DFT results

Q: What does DD-PBE0 give for F on O's site in amorphous In-Ga-Zn oxide (In:Ga:Zn = 1:2:1) (at an O site originally bonded to Zn at 1.93 Å, Zn at 1.94 Å, Zn at 2.01 Å, Ga at 2.02 Å, Fermi level at the conduction band minimum, against ½F2 and ½O2) (remark: a learned potential made the glass; not checked against measurements; one site in one model)?
A: The formation energy (charge +1) is -0.75 eV and the formation energy (charge -1) is -0.11 eV.